compound & system & method & remark & infrared intensity (per cell, field normal to the surface) [km/mol] \\
\hline
clean Ru(0001) & band of the antisymmetric deformation of CH3 bonded to O (2 modes per cell) at the reacting site before the step OMe* → H2C=O* + H* (earlier: OMe is adsorbed alone), 1.0 nm² cell & rev-vdW-DF2 & not checked against measurements & 0.0 \\
Si(100)-p(2×2) (clean, buckled dimers) & band of the rock of CH3 bonded to Si (mixed with the antisymmetric Si-C stretch of CH3 bonded to Si; the 2nd highest in wavenumber of 3 such; 2 modes per cell) at the reacting site after the step SiMe3(NMe2) → SiMe3* + NMe2*, 1.2 nm² cell & r²SCAN+rVV10 & not checked against measurements; the product may have lower forms & 1.4 \\
clean Ir(111) & band of the rock of CH3 bonded to C (mixed with the twist of CH2 bonded to C and Ir; twist of CH2 bonded to C and Zn; the highest in wavenumber of 3 such; 2 modes per cell) at the reacting site after the step ZnEt2 → ZnEt* + Et*, 1.0 nm² cell & rev-vdW-DF2 & not checked against measurements; the product may have lower forms & 0.0 \\
α-cristobalite SiO$_2$(101) slab bearing 4.9 single silanols (≡Si-OH) per square nanometer of surface & band of the symmetric Si-C stretch of CH3 bonded to Si (mixed with the symmetric Si-O stretch of O bonded to two Si; one mode per cell) at the reacting site before the step O-SiMe3* + MgCp2 → O-Mg(C5H5)* + Si(C5H5)Me3 (earlier: SiMe3(NMe2) binds at O-H and loses NMe2 as HNMe2), 1.6 nm² cell & DFT (PBEsol) & not checked against measurements; less sure, as it couples to atoms that were held & 4.9 \\
NH$_2$/H-terminated AlN(10$\bar{1}$0) (one NH$_2$ on each surface Al, one H on each surface N) & band of the Hf-N stretch of N bonded to two C and Hf (mixed with the rock of CH3 bonded to N; 2 modes per cell) at the reacting site after the step N-H* + Hf(NMe2)4 → N-Hf(NMe2)3* + HNMe2, 0.9 nm² cell & r²SCAN+rVV10 & not checked against measurements; noisy force constants; the product may have lower forms & 7.1 \\
hydroxylated monoclinic HfO2(-111), with 2.3 terminal OH and 2.3 bridging OH per nm² & band of the bend of OH bonded to two Hf (the highest in wavenumber of 4 such; one mode per cell) at the reacting site after the step O-H* + SiH3(NSi2H6) → O-SiH3* + disilazane, 1.3 nm² cell & rev-vdW-DF2 & not checked against measurements; the product may have lower forms & 1.3 \\
amorphous InGaZnO$_4$ with 6.9 OH/nm² & band of the O-H stretch of weakly hydrogen-bonded OH bonded to Ga and In (one mode per cell) at the reacting site after the step O-H* + Si2Cl6 → O-Si(SiCl3)Cl2* + HCl (SiCl3 = trichlorosilyl), 1.2 nm² cell & rev-vdW-DF2 & not checked against measurements; one small patch, and a learned potential made the glass; the product may have lower forms & 47 \\
β-Si3N4(0001) with 6.0 NH2 and 6.0 NH per nm² & band of the N-H stretch of hydrogen-bonded NH bonded to two Si (the higher in wavenumber of 2 such; one mode per cell) at the reacting site before the step N-H* + N-Hf(NH2)3* → (N)2Hf(NH2)2* + NH3 (earlier: HfCl4 binds at N-H and loses Cl as HCl, then NH3 replaces the grafted group's Cl with NH2, releasing HCl (three times)), 1.5 nm² cell & r²SCAN+rVV10 & not checked against measurements & 20 \\